K2ZrF4Br2 [I4/mmm] was studied in DFT-PBEsol, where its Hill shear modulus equals 5.91 GPa, its polycrystalline Young's modulus (Hill) equals 15.92 GPa, its ν (Hill average) equals 0.347, its longitudinal wave speed cL in a polycrystal equals 2.858 km/s and its shear sound speed (polycrystalline) equals 1.384 km/s.
Within PET-OMat-S (machine-learned potential), Co4NiAg3 [R-3m] is found to have a Hill shear modulus of 55.69 GPa, a polycrystalline Young's modulus (Hill) of 147.6 GPa, an elastic stiffness constant C11 of 235.8 GPa, an elastic stiffness constant C12 of 107.4 GPa, an elastic stiffness constant C13 of 84.52 GPa and an elastic stiffness constant C33 of 244.3 GPa.
CoNi7 [Fm-3m] was studied in MEAM (force field), where its Hill shear modulus equals 94.16 GPa, its polycrystalline Young's modulus (Hill) equals 243.3 GPa, its elastic stiffness constant C11 equals 272.8 GPa, its elastic stiffness constant C12 equals 156.1 GPa, its elastic stiffness constant C44 equals 129.8 GPa and its ν (Hill average) equals 0.292.
PtHgF6 [R-3] (on the lattice of NiHgF6) was studied in DFT-PBEsol, where its Hill shear modulus equals 14.44 GPa, its polycrystalline Young's modulus (Hill) equals 40.60 GPa, its elastic stiffness constant C11 equals 97.38 GPa, its elastic stiffness constant C12 equals 63.50 GPa and its elastic stiffness constant C13 equals 63.63 GPa.